Relaxed structures from a DFT study of Al(CH3)3 adsorbed on Al/Ir-terminated IrAl(110) precovered with 2.9 PF3 per nm²

They can include metastable forms and reference structures, such as a clean host or a free molecule. Learned potentials proposed many of the starting structures, and made any amorphous part.

A slab (Al33C3F9H9Ir32P3), relaxed in rev-vdW-DF2 with the first 32 atoms held:
89
Lattice="10.4141 0 0 -3.4714 9.8185 0 0 0 27.5" pbc="T T F"
Ir 0.868 1.227 6
Al 3.471 1.227 6
Ir 6.075 1.227 6
Al 8.678 1.227 6
Al 0 3.682 6
Ir 2.603 3.682 6
Al 5.207 3.682 6
Ir 7.81 3.682 6
Ir -0.868 6.136 6
Al 1.736 6.136 6
Ir 4.339 6.136 6
Al 6.943 6.136 6
Al -1.736 8.591 6
Ir 0.868 8.591 6
Al 3.471 8.591 6
Ir 6.075 8.591 6
Al 0 0 8.126
Ir 2.603 0 8.126
Al 5.207 0 8.126
Ir 7.81 0 8.126
Ir -0.868 2.455 8.126
Al 1.736 2.455 8.126
Ir 4.339 2.455 8.126
Al 6.943 2.455 8.126
Al -1.736 4.909 8.126
Ir 0.868 4.909 8.126
Al 3.471 4.909 8.126
Ir 6.075 4.909 8.126
Ir -2.603 7.364 8.126
Al 0 7.364 8.126
Ir 2.603 7.364 8.126
Al 5.207 7.364 8.126
Ir 0.907 1.199 10.226
Ir 6.102 1.198 10.211
Ir 2.557 3.719 10.236
Ir 7.771 3.709 10.226
Ir -0.817 6.106 10.235
Ir 4.372 6.117 10.243
Ir 0.839 8.617 10.243
Ir 6.038 8.607 10.21
Al 3.482 1.242 10.264
Al 8.683 1.235 10.262
Al -0.005 3.674 10.26
Al 5.188 3.671 10.263
Al 1.752 6.16 10.285
Al 6.952 6.151 10.262
Al -1.739 8.57 10.261
Al 3.473 8.595 10.288
Ir -0.85 2.479 12.257
Ir 4.326 2.452 12.266
Ir 7.812 7.349 12.263
Ir 2.655 7.439 12.346
Al 6.914 2.432 12.373
Al 1.752 2.455 12.416
Al -1.74 4.924 12.413
Al 3.469 4.949 12.44
Al 0.038 7.374 12.437
Al 6.929 9.784 12.37
Al 5.207 0.026 12.491
Ir 7.88 0.098 12.478
Ir 0.871 4.915 12.524
Ir 6.064 4.889 12.493
Al 5.229 7.375 12.485
Ir -0.888 9.799 12.493
C 8.356 0.764 14.508
H 9.026 1.653 14.51
P 6.083 4.546 14.633
Al 3.299 8.402 14.623
P -1.239 9.669 14.629
P 0.79 4.808 14.688
H 7.46 1.072 15.053
H 5.419 9.814 15.073
F 6.663 3.173 15.192
F -2.737 9.698 15.168
H 5.082 0.557 15.324
F 1.376 3.546 15.441
F 4.73 4.485 15.447
F -0.61 4.83 15.427
H 5.66 7.436 15.423
F -0.811 8.38 15.437
F 2.771 0.95 15.614
F 6.91 5.47 15.599
F 1.494 5.908 15.576
C 4.651 7.601 15.829
C 2.103 9.497 15.766
H 4.294 6.65 16.247
H 1.327 8.87 16.228
H 6.206 0.055 16.589
H 4.763 8.299 16.676

A slab (Al33C3F9H9Ir32P3), relaxed in rev-vdW-DF2 with the first 32 atoms held:
89
Lattice="10.4141 0 0 -3.4714 9.8185 0 0 0 27.5" pbc="T T F"
Ir 0.868 1.227 6
Al 3.471 1.227 6
Ir 6.075 1.227 6
Al 8.678 1.227 6
Al 0 3.682 6
Ir 2.603 3.682 6
Al 5.207 3.682 6
Ir 7.81 3.682 6
Ir -0.868 6.136 6
Al 1.736 6.136 6
Ir 4.339 6.136 6
Al 6.943 6.136 6
Al -1.736 8.591 6
Ir 0.868 8.591 6
Al 3.471 8.591 6
Ir 6.075 8.591 6
Al 0 0 8.126
Ir 2.603 0 8.126
Al 5.207 0 8.126
Ir 7.81 0 8.126
Ir -0.868 2.455 8.126
Al 1.736 2.455 8.126
Ir 4.339 2.455 8.126
Al 6.943 2.455 8.126
Al -1.736 4.909 8.126
Ir 0.868 4.909 8.126
Al 3.471 4.909 8.126
Ir 6.075 4.909 8.126
Ir -2.603 7.364 8.126
Al 0 7.364 8.126
Ir 2.603 7.364 8.126
Al 5.207 7.364 8.126
Ir 0.863 1.237 10.181
Al 3.479 1.231 10.223
Ir 6.11 1.193 10.204
Ir 2.547 3.721 10.235
Ir 7.763 3.712 10.228
Ir 4.367 6.113 10.246
Ir 0.894 8.576 10.2
Ir 6.094 8.573 10.25
Al 8.683 1.228 10.269
Al -0.019 3.686 10.257
Al 5.185 3.662 10.267
Ir -0.873 6.145 10.275
Al 1.741 6.149 10.292
Al 6.941 6.143 10.293
Al -1.718 8.607 10.259
Al 3.487 8.586 10.314
Ir 2.65 0.035 12.234
Ir 4.308 2.417 12.245
Ir -0.866 2.486 12.255
Al 0.03 0.073 12.376
Ir 7.876 0.057 12.44
Al 6.929 2.389 12.382
Al 3.435 4.916 12.431
Al 8.642 4.906 12.41
Al 0.073 7.426 12.43
Ir 2.635 7.387 12.387
Al 5.21 0.011 12.54
Al 1.749 2.416 12.464
Ir 0.823 4.893 12.511
Ir 6.04 4.856 12.51
Ir -2.58 7.427 12.506
Al 5.185 7.359 12.457
C 8.197 0.346 14.58
P 5.918 4.291 14.61
P -2.424 7.799 14.644
P 0.716 4.607 14.657
H 8.793 1.25 14.777
Al 2.74 8.098 14.783
H 4.516 0.441 15.025
H 5.249 9.323 15.045
H 7.241 0.508 15.1
F 6.419 2.842 15.059
F -1.995 9.224 15.181
F 1.603 3.506 15.371
F -0.649 4.207 15.351
F 4.534 4.234 15.369
F 1.087 5.798 15.632
F -1.437 6.96 15.553
F 6.715 7.662 15.564
C 1.44 9.391 15.576
F 6.731 5.064 15.717
H 0.556 8.796 15.869
H 4.566 6.602 16.018
C 3.76 7.298 16.266
H 1.894 9.773 16.507
H 3.042 6.758 16.905
H 4.189 8.107 16.879

A slab (Al33C3F9H9Ir32P3), relaxed in rev-vdW-DF2 with the first 32 atoms held:
89
Lattice="10.4141 0 0 -3.4714 9.8185 0 0 0 27.5" pbc="T T F"
Ir 0.868 1.227 6
Al 3.471 1.227 6
Ir 6.075 1.227 6
Al 8.678 1.227 6
Al 0 3.682 6
Ir 2.603 3.682 6
Al 5.207 3.682 6
Ir 7.81 3.682 6
Ir -0.868 6.136 6
Al 1.736 6.136 6
Ir 4.339 6.136 6
Al 6.943 6.136 6
Al -1.736 8.591 6
Ir 0.868 8.591 6
Al 3.471 8.591 6
Ir 6.075 8.591 6
Al 0 0 8.126
Ir 2.603 0 8.126
Al 5.207 0 8.126
Ir 7.81 0 8.126
Ir -0.868 2.455 8.126
Al 1.736 2.455 8.126
Ir 4.339 2.455 8.126
Al 6.943 2.455 8.126
Al -1.736 4.909 8.126
Ir 0.868 4.909 8.126
Al 3.471 4.909 8.126
Ir 6.075 4.909 8.126
Ir -2.603 7.364 8.126
Al 0 7.364 8.126
Ir 2.603 7.364 8.126
Al 5.207 7.364 8.126
Ir 0.82 1.263 10.224
Ir 2.666 3.632 10.233
Ir -0.85 6.128 10.18
Ir 0.934 8.534 10.227
Al -1.724 8.583 10.22
Ir 6.023 8.63 10.234
Al 3.469 1.19 10.255
Ir 6.065 1.233 10.262
Al 8.665 1.242 10.323
Al 0.009 3.686 10.254
Al 5.218 3.678 10.282
Ir 7.804 3.697 10.26
Al 1.752 6.107 10.251
Ir 4.353 6.131 10.281
Al 6.954 6.158 10.256
Al 3.486 8.596 10.298
Ir 0.903 4.889 12.243
Ir -2.561 7.367 12.245
Ir -0.845 9.747 12.233
Al -3.357 9.75 12.35
Al 1.736 2.409 12.384
Al 6.968 2.473 12.367
Al 3.48 4.838 12.393
Al -1.66 4.967 12.381
Al 5.269 7.414 12.427
Al 1.733 9.734 12.354
Ir 7.857 0.013 12.54
Ir 4.348 2.365 12.531
Ir -0.806 2.482 12.517
Ir 6.121 4.928 12.516
Al -0.034 7.324 12.478
Ir 2.632 7.29 12.526
Al 9.262 0.949 14.439
H 6.106 0.25 14.713
C 7.194 0.367 14.678
P 3.945 2.089 14.651
C -0.79 3.149 14.673
H -1.023 4.222 14.701
P 6.16 5.206 14.665
P 2.344 7.061 14.665
H 0.214 3.053 15.106
F 3.553 0.675 15.242
H 7.292 1.372 15.158
F 1.918 5.679 15.304
F 6.593 6.581 15.317
H 8.901 2.768 15.433
F 2.768 2.889 15.364
F 1.272 7.942 15.438
H 4.102 9.438 15.389
F 4.82 5.028 15.493
F 7.057 4.294 15.61
F 5.056 2.399 15.741
F 3.542 7.358 15.664
C 10.168 0.272 16.03
H 0.819 0.55 16.016
H 6.643 8.993 16.072
H 9.724 0.674 16.955

A slab (Al33C3F9H9Ir32P3), relaxed in rev-vdW-DF2 with the first 32 atoms held:
89
Lattice="10.4141 0 0 -3.4714 9.8185 0 0 0 27.5" pbc="T T F"
Ir 0.868 1.227 6
Al 3.471 1.227 6
Ir 6.075 1.227 6
Al 8.678 1.227 6
Al 0 3.682 6
Ir 2.603 3.682 6
Al 5.207 3.682 6
Ir 7.81 3.682 6
Ir -0.868 6.136 6
Al 1.736 6.136 6
Ir 4.339 6.136 6
Al 6.943 6.136 6
Al -1.736 8.591 6
Ir 0.868 8.591 6
Al 3.471 8.591 6
Ir 6.075 8.591 6
Al 0 0 8.126
Ir 2.603 0 8.126
Al 5.207 0 8.126
Ir 7.81 0 8.126
Ir -0.868 2.455 8.126
Al 1.736 2.455 8.126
Ir 4.339 2.455 8.126
Al 6.943 2.455 8.126
Al -1.736 4.909 8.126
Ir 0.868 4.909 8.126
Al 3.471 4.909 8.126
Ir 6.075 4.909 8.126
Ir -2.603 7.364 8.126
Al 0 7.364 8.126
Ir 2.603 7.364 8.126
Al 5.207 7.364 8.126
Ir 6.108 1.195 10.207
Ir 2.559 3.711 10.236
Ir -0.804 6.095 10.223
Al 1.764 6.148 10.245
Ir 4.404 6.095 10.238
Ir 0.827 8.618 10.22
Al 3.474 8.575 10.247
Ir 6.031 8.616 10.231
Ir 0.87 1.232 10.279
Al 3.474 1.247 10.26
Al 8.682 1.23 10.323
Al -0.002 3.659 10.304
Al 5.201 3.66 10.26
Ir 7.813 3.684 10.263
Al 6.966 6.142 10.254
Al -1.742 8.57 10.252
Ir 2.636 7.359 12.235
Ir 4.356 2.431 12.266
Al 6.911 2.414 12.341
Ir -2.569 7.323 12.255
Al -3.403 9.721 12.336
Al -1.686 4.927 12.381
Al 3.518 4.876 12.395
Al 0.022 7.361 12.39
Al 1.763 9.807 12.366
Ir -0.817 2.4 12.548
Al 1.795 2.458 12.467
Ir 0.932 4.934 12.523
Ir 6.125 4.882 12.512
Al 5.246 7.35 12.452
Ir -0.829 9.787 12.509
Ir 4.361 9.754 12.497
Al 9.052 0.8 14.449
C 6.879 0.041 14.527
H 5.812 0.316 14.489
C 9.087 2.98 14.672
H 8.755 4.024 14.678
P 5.976 4.9 14.664
P 1.095 5.289 14.661
P -0.824 9.722 14.667
H 3.471 8.881 15.018
H 8.239 2.533 15.246
H 7.178 0.795 15.297
H -0.447 2.94 15.329
F 2.046 6.406 15.251
F 4.705 5.503 15.399
F -1.722 8.671 15.426
F 2.241 1.186 15.51
F 6.004 3.535 15.483
F -0.181 5.708 15.511
F 7.055 5.662 15.538
F 0.5 9.407 15.486
F 1.575 4.117 15.617
C 9.589 0.194 16.233
H 6.21 8.917 16.263
H 0.124 0.623 16.575
H 8.814 0.483 16.963

A slab (Al33C3F9H9Ir32P3), relaxed in rev-vdW-DF2 with the first 32 atoms held:
89
Lattice="10.4141 0 0 -3.4714 9.8185 0 0 0 27.5" pbc="T T F"
Ir 0.868 1.227 6
Al 3.471 1.227 6
Ir 6.075 1.227 6
Al 8.678 1.227 6
Al 0 3.682 6
Ir 2.603 3.682 6
Al 5.207 3.682 6
Ir 7.81 3.682 6
Ir -0.868 6.136 6
Al 1.736 6.136 6
Ir 4.339 6.136 6
Al 6.943 6.136 6
Al -1.736 8.591 6
Ir 0.868 8.591 6
Al 3.471 8.591 6
Ir 6.075 8.591 6
Al 0 0 8.126
Ir 2.603 0 8.126
Al 5.207 0 8.126
Ir 7.81 0 8.126
Ir -0.868 2.455 8.126
Al 1.736 2.455 8.126
Ir 4.339 2.455 8.126
Al 6.943 2.455 8.126
Al -1.736 4.909 8.126
Ir 0.868 4.909 8.126
Al 3.471 4.909 8.126
Ir 6.075 4.909 8.126
Ir -2.603 7.364 8.126
Al 0 7.364 8.126
Ir 2.603 7.364 8.126
Al 5.207 7.364 8.126
Ir 0.872 1.231 10.199
Ir 2.658 3.643 10.236
Al 0.012 3.696 10.248
Ir 7.813 3.687 10.196
Al 1.726 6.122 10.248
Ir 4.338 6.131 10.196
Ir -0.922 6.175 10.235
Ir 0.863 8.589 10.196
Al 3.469 1.214 10.273
Ir 6.082 1.222 10.264
Al 8.689 1.241 10.269
Al 5.219 3.685 10.273
Al 6.931 6.132 10.272
Al -1.738 8.605 10.275
Al 3.462 8.578 10.272
Ir 6.068 8.595 10.267
Ir 2.598 0.003 12.284
Ir -0.842 2.486 12.267
Ir 0.869 4.909 12.257
Ir 6.077 4.906 12.28
Ir 2.581 7.333 12.27
Al 0.019 0.062 12.427
Al 7 2.496 12.416
Al 5.169 7.307 12.422
Al 1.691 9.766 12.417
Al 1.721 2.471 12.517
Ir 4.357 2.455 12.493
Al -1.716 4.895 12.486
Al 3.447 4.934 12.482
Al 0.029 7.352 12.478
Ir 7.798 7.379 12.498
Ir 4.33 9.81 12.487
P 4.223 9.675 14.639
P 4.475 2.583 14.656
P -2.511 7.416 14.667
F 5.898 2.652 15.349
H 0.695 3.402 15.38
F 3.856 3.825 15.409
F -1.167 7.013 15.398
F 4.84 8.446 15.417
F -2.736 8.777 15.44
F 2.829 9.655 15.385
F 8.368 0.999 15.526
F 6.932 6.518 15.514
F 3.864 1.448 15.554
H 1.053 1.658 15.575
C 0.813 2.589 16.115
H 8.045 4.11 16.211
H 1.693 2.828 16.736
C 8.307 3.828 17.244
Al -0.784 2.376 17.25
H 8.726 4.736 17.712
H 7.371 3.592 17.771
H 6.596 9.799 18.127
C 9.54 0.87 18.508
H 8.504 0.577 18.738
H 10.014 1.128 19.471

A slab (Al33C3F9H9Ir32P3), relaxed in rev-vdW-DF2 with the first 32 atoms held:
89
Lattice="10.4141 0 0 -3.4714 9.8185 0 0 0 27.5" pbc="T T F"
Ir 0.868 1.227 6
Al 3.471 1.227 6
Ir 6.075 1.227 6
Al 8.678 1.227 6
Al 0 3.682 6
Ir 2.603 3.682 6
Al 5.207 3.682 6
Ir 7.81 3.682 6
Ir -0.868 6.136 6
Al 1.736 6.136 6
Ir 4.339 6.136 6
Al 6.943 6.136 6
Al -1.736 8.591 6
Ir 0.868 8.591 6
Al 3.471 8.591 6
Ir 6.075 8.591 6
Al 0 0 8.126
Ir 2.603 0 8.126
Al 5.207 0 8.126
Ir 7.81 0 8.126
Ir -0.868 2.455 8.126
Al 1.736 2.455 8.126
Ir 4.339 2.455 8.126
Al 6.943 2.455 8.126
Al -1.736 4.909 8.126
Ir 0.868 4.909 8.126
Al 3.471 4.909 8.126
Ir 6.075 4.909 8.126
Ir -2.603 7.364 8.126
Al 0 7.364 8.126
Ir 2.603 7.364 8.126
Al 5.207 7.364 8.126
Ir 0.852 1.241 10.247
Ir 6.054 1.24 10.201
Ir 2.622 3.667 10.201
Ir -0.869 6.14 10.186
Ir 0.887 8.58 10.248
Ir 6.078 8.591 10.186
Al 3.463 1.216 10.31
Al 8.668 1.223 10.265
Al 0.012 3.691 10.263
Al 5.203 3.676 10.288
Ir 7.808 3.682 10.267
Al 1.735 6.125 10.265
Ir 4.34 6.134 10.268
Al 6.944 6.138 10.254
Al -1.734 8.594 10.267
Al 3.476 8.605 10.262
Ir 7.802 0.013 12.27
Ir 0.882 4.907 12.27
Ir 7.797 7.346 12.259
Ir 4.324 2.433 12.39
Al 6.881 2.416 12.437
Al 3.454 4.839 12.437
Al -1.679 4.944 12.4
Al -0.025 7.336 12.427
Al 5.219 7.43 12.399
Ir -0.926 9.742 12.421
Al 6.922 9.787 12.428
Al 5.2 0.025 12.459
Al 1.76 2.458 12.457
Ir 9.545 2.453 12.489
Ir 6.097 4.943 12.496
Ir 2.599 7.365 12.489
P 9.396 2.396 14.648
P 6.319 5.251 14.626
P 2.611 7.198 14.648
C -1.13 9.422 14.571
Al 4.066 2.07 14.846
H -1.769 8.557 14.805
H 1.877 0.475 15.048
H -0.156 9.233 15.037
F 7.964 2.364 15.328
F 7.748 5.229 15.314
F 3.079 5.84 15.32
F 5.84 6.596 15.315
H 6.163 0.555 15.44
H 1.944 3.553 15.448
F -0.414 1.181 15.463
F -0.423 3.556 15.526
F 1.269 7.344 15.473
F 3.501 8.153 15.524
F 5.612 4.261 15.65
C 5.321 1.029 15.959
C 2.665 2.905 15.959
H 4.79 0.258 16.54
H 2.108 2.145 16.531
H 5.751 1.732 16.693
H 3.189 3.532 16.701

A slab (Al33C3F9H9Ir32P3), relaxed in rev-vdW-DF2 with the first 32 atoms held:
89
Lattice="10.4141 0 0 -3.4714 9.8185 0 0 0 27.5" pbc="T T F"
Ir 0.868 1.227 6
Al 3.471 1.227 6
Ir 6.075 1.227 6
Al 8.678 1.227 6
Al 0 3.682 6
Ir 2.603 3.682 6
Al 5.207 3.682 6
Ir 7.81 3.682 6
Ir -0.868 6.136 6
Al 1.736 6.136 6
Ir 4.339 6.136 6
Al 6.943 6.136 6
Al -1.736 8.591 6
Ir 0.868 8.591 6
Al 3.471 8.591 6
Ir 6.075 8.591 6
Al 0 0 8.126
Ir 2.603 0 8.126
Al 5.207 0 8.126
Ir 7.81 0 8.126
Ir -0.868 2.455 8.126
Al 1.736 2.455 8.126
Ir 4.339 2.455 8.126
Al 6.943 2.455 8.126
Al -1.736 4.909 8.126
Ir 0.868 4.909 8.126
Al 3.471 4.909 8.126
Ir 6.075 4.909 8.126
Ir -2.603 7.364 8.126
Al 0 7.364 8.126
Ir 2.603 7.364 8.126
Al 5.207 7.364 8.126
Ir 6.112 1.2 10.237
Ir 2.628 3.668 10.191
Ir -0.875 6.145 10.179
Al 1.749 6.134 10.227
Ir 4.377 6.098 10.211
Ir 0.813 8.629 10.232
Ir 6.031 8.618 10.232
Ir 0.866 1.232 10.277
Al 3.478 1.241 10.28
Al 8.684 1.23 10.289
Al 0.023 3.695 10.252
Al 5.218 3.691 10.305
Ir 7.827 3.668 10.257
Al 6.939 6.131 10.275
Al -1.753 8.594 10.257
Al 3.454 8.57 10.259
Ir 0.918 4.935 12.231
Ir 2.58 7.329 12.239
Ir 4.394 2.501 12.338
Ir -2.6 7.389 12.256
Al 5.182 0.016 12.415
Al 6.945 2.435 12.433
Al 1.835 2.528 12.422
Al -1.697 4.974 12.363
Al 0.015 7.325 12.447
Al 5.181 7.288 12.372
Al 6.924 9.812 12.415
Ir -0.831 2.512 12.502
Ir 6.133 4.95 12.52
Ir -0.896 9.813 12.508
Ir 4.321 9.763 12.509
Al 3.4 4.956 12.885
Al 4.846 3.546 14.547
P -0.667 2.896 14.635
C 6.636 5.439 14.612
H 7.199 6.39 14.619
P 4.191 9.285 14.625
P -0.924 9.573 14.662
H 2.571 5.587 14.88
H 7.272 4.697 15.109
F 4.434 7.79 15.127
F -0.283 4.336 15.177
C 3.277 4.796 15.182
H 5.765 5.644 15.252
F -0.01 8.479 15.36
F -2.264 9.169 15.401
F 2.853 9.516 15.438
F 0.359 2.101 15.543
F 2.948 0.954 15.605
F 8.479 2.72 15.565
H 2.639 3.993 15.595
F 8.652 0.117 15.667
H 3.84 5.248 16.016
H 6.181 2.019 16.203
C 5.456 2.838 16.274
H 4.575 2.453 16.811
H 5.9 3.634 16.892

A slab (Al33C3F9H9Ir32P3), relaxed in rev-vdW-DF2 with the first 32 atoms held:
89
Lattice="10.4141 0 0 -3.4714 9.8185 0 0 0 30" pbc="T T F"
Ir 0.868 1.227 6
Al 3.471 1.227 6
Ir 6.075 1.227 6
Al 8.678 1.227 6
Al 0 3.682 6
Ir 2.603 3.682 6
Al 5.207 3.682 6
Ir 7.81 3.682 6
Ir -0.868 6.136 6
Al 1.736 6.136 6
Ir 4.339 6.136 6
Al 6.943 6.136 6
Al -1.736 8.591 6
Ir 0.868 8.591 6
Al 3.471 8.591 6
Ir 6.075 8.591 6
Al 0 0 8.126
Ir 2.603 0 8.126
Al 5.207 0 8.126
Ir 7.81 0 8.126
Ir -0.868 2.455 8.126
Al 1.736 2.455 8.126
Ir 4.339 2.455 8.126
Al 6.943 2.455 8.126
Al -1.736 4.909 8.126
Ir 0.868 4.909 8.126
Al 3.471 4.909 8.126
Ir 6.075 4.909 8.126
Ir -2.603 7.364 8.126
Al 0 7.364 8.126
Ir 2.603 7.364 8.126
Al 5.207 7.364 8.126
Ir 6.08 1.224 10.197
Ir 0.824 1.262 10.233
Ir 7.854 3.647 10.232
Ir 2.599 3.685 10.196
Al 5.207 3.681 10.248
Ir -0.914 6.17 10.234
Ir 4.291 6.168 10.234
Ir 0.916 8.562 10.233
Ir 6.122 8.559 10.233
Al 3.471 1.227 10.251
Al 8.671 1.209 10.273
Al 0.006 3.698 10.275
Al 1.721 6.124 10.274
Al 6.925 6.112 10.276
Al -1.719 8.615 10.279
Al 3.485 8.602 10.275
Ir 2.629 0.033 12.269
Ir 4.341 2.457 12.27
Ir 0.859 4.911 12.28
Ir 6.048 4.869 12.264
Ir 4.347 9.81 12.279
Al 0.016 0.012 12.423
Al 8.658 4.91 12.415
Al 5.217 7.346 12.419
Al 0.009 7.382 12.424
Al 5.209 0.051 12.485
Al 6.904 2.435 12.492
Ir -0.864 2.455 12.507
Al 1.786 2.473 12.487
Al 3.467 4.863 12.49
Ir -2.6 7.363 12.507
Ir 2.607 7.361 12.508
P -0.844 2.527 14.676
P -2.556 7.426 14.679
P 2.658 7.424 14.678
F 9.044 3.822 15.422
F -1.195 7.184 15.445
F 4.046 7.399 15.436
F -2.971 8.757 15.426
F 8.744 1.471 15.506
F 0.521 2.395 15.461
F 1.942 6.292 15.509
F 6.966 6.433 15.512
F 2.046 8.66 15.453
H 3.535 1.455 16.293
H 0.168 9.665 17.06
C 3.311 0.887 17.212
H 2.209 0.858 17.3
H 4.108 4.171 18.024
Al 4.096 1.689 18.829
C 4.385 3.632 18.942
H 5.444 3.863 19.152
H 3.81 4.074 19.774
H 2.037 9.749 20.034
C 4.62 0.521 20.319
H 0.364 9.605 20.564
H 4.874 1.064 21.241

A slab (Al33C3F9H9Ir32P3), relaxed in rev-vdW-DF2 with the first 32 atoms held:
89
Lattice="10.4141 0 0 -3.4714 9.8185 0 0 0 30" pbc="T T F"
Ir 0.868 1.227 6
Al 3.471 1.227 6
Ir 6.075 1.227 6
Al 8.678 1.227 6
Al 0 3.682 6
Ir 2.603 3.682 6
Al 5.207 3.682 6
Ir 7.81 3.682 6
Ir -0.868 6.136 6
Al 1.736 6.136 6
Ir 4.339 6.136 6
Al 6.943 6.136 6
Al -1.736 8.591 6
Ir 0.868 8.591 6
Al 3.471 8.591 6
Ir 6.075 8.591 6
Al 0 0 8.126
Ir 2.603 0 8.126
Al 5.207 0 8.126
Ir 7.81 0 8.126
Ir -0.868 2.455 8.126
Al 1.736 2.455 8.126
Ir 4.339 2.455 8.126
Al 6.943 2.455 8.126
Al -1.736 4.909 8.126
Ir 0.868 4.909 8.126
Al 3.471 4.909 8.126
Ir 6.075 4.909 8.126
Ir -2.603 7.364 8.126
Al 0 7.364 8.126
Ir 2.603 7.364 8.126
Al 5.207 7.364 8.126
Ir 0.82 1.257 10.232
Ir 6.028 1.26 10.233
Ir 2.65 3.648 10.233
Ir 7.858 3.651 10.233
Ir -0.865 6.134 10.196
Al 6.943 6.137 10.249
Ir 4.295 6.171 10.232
Ir 0.912 8.556 10.231
Ir 6.071 8.593 10.196
Al 3.455 1.204 10.278
Al 8.665 1.216 10.275
Al 0.015 3.696 10.273
Al 5.225 3.707 10.275
Al 1.729 6.12 10.274
Al -1.736 8.591 10.251
Al 3.48 8.61 10.274
Ir 7.806 0.01 12.28
Ir 0.879 4.908 12.279
Ir 6.101 4.946 12.264
Ir 7.808 7.362 12.271
Ir -0.891 9.785 12.267
Al 1.728 2.436 12.416
Al 6.935 2.474 12.421
Al 3.494 4.91 12.419
Al 1.722 9.805 12.418
Ir -0.869 2.459 12.504
Ir 4.338 2.451 12.506
Al -1.733 4.955 12.491
Al -0.048 7.348 12.481
Ir 2.608 7.361 12.504
Al 5.249 7.381 12.491
Al 6.943 9.768 12.483
P 4.29 2.388 14.676
P 9.514 2.414 14.673
P 2.551 7.316 14.674
F 4.887 1.139 15.44
F 2.9 2.428 15.43
F 8.128 2.384 15.436
F 2.845 5.963 15.439
F 1.212 7.677 15.431
F -0.226 1.214 15.451
F 5.011 3.507 15.514
F -0.236 3.586 15.489
F 3.518 8.239 15.505
H -1.048 6.238 17.073
H -1.243 4.7 17.943
C -1.213 5.796 18.067
H 1.304 8.296 18.213
H 2.383 6.905 18.314
H 8.19 6.089 18.398
C 1.632 7.483 18.881
Al 0.139 6.313 19.399
H 2.155 7.935 19.737
C 0.03 5.626 21.235
H -0.881 5.044 21.438
H 0.892 4.973 21.455
H 0.078 6.444 21.973

A slab (Al32F9Ir32P3), relaxed in rev-vdW-DF2 with the first 32 atoms held:
76
Lattice="10.4141 0 0 -3.4714 9.8185 0 0 0 27.5" pbc="T T F"
Ir 0.868 1.227 6
Al 3.471 1.227 6
Ir 6.075 1.227 6
Al 8.678 1.227 6
Al 0 3.682 6
Ir 2.603 3.682 6
Al 5.207 3.682 6
Ir 7.81 3.682 6
Ir -0.868 6.136 6
Al 1.736 6.136 6
Ir 4.339 6.136 6
Al 6.943 6.136 6
Al -1.736 8.591 6
Ir 0.868 8.591 6
Al 3.471 8.591 6
Ir 6.075 8.591 6
Al 0 0 8.126
Ir 2.603 0 8.126
Al 5.207 0 8.126
Ir 7.81 0 8.126
Ir -0.868 2.455 8.126
Al 1.736 2.455 8.126
Ir 4.339 2.455 8.126
Al 6.943 2.455 8.126
Al -1.736 4.909 8.126
Ir 0.868 4.909 8.126
Al 3.471 4.909 8.126
Ir 6.075 4.909 8.126
Ir -2.603 7.364 8.126
Al 0 7.364 8.126
Ir 2.603 7.364 8.126
Al 5.207 7.364 8.126
Ir 0.912 1.192 10.231
Ir 6.071 1.23 10.196
Ir 2.556 3.714 10.232
Ir 7.763 3.712 10.231
Ir -0.822 6.102 10.232
Ir 4.386 6.106 10.232
Ir 0.823 8.625 10.232
Al 3.472 8.592 10.246
Ir 6.079 8.589 10.196
Al 3.48 1.246 10.274
Al 8.679 1.228 10.251
Al -0.017 3.658 10.276
Al 5.193 3.671 10.274
Al 1.753 6.161 10.276
Al 6.957 6.151 10.274
Al -1.742 8.574 10.273
Ir 9.524 2.423 12.266
Ir 4.334 2.466 12.279
Ir -2.592 7.363 12.278
Ir 2.632 7.404 12.263
Ir 4.336 9.815 12.27
Al 1.722 2.439 12.42
Al 3.462 4.929 12.417
Al 8.669 4.891 12.419
Al 0.022 7.361 12.417
Al 5.247 0.019 12.489
Al 6.945 2.404 12.481
Ir 0.865 4.905 12.504
Ir 6.071 4.91 12.502
Al 5.211 7.408 12.49
Ir -0.866 9.815 12.502
Al 6.894 9.804 12.481
P 0.816 4.836 14.674
P 6.017 4.856 14.672
P -0.896 9.739 14.671
F 1.361 3.558 15.43
F 6.638 3.629 15.449
F -0.571 4.928 15.429
F 4.622 4.872 15.418
F -0.405 8.431 15.414
F 1.211 0.083 15.45
F 3.416 0.958 15.505
F 1.583 5.92 15.517
F 6.708 6.001 15.503
